Calculated properties

Co adatom on pseudomorphic 2 ML Ag/Mo(110) | r2SCAN+rVV10 (remark: a lower site may have been missed; the added element's arrangement is assumed) | energy change upon incorporation by exchange with a surface atom -0.456 eV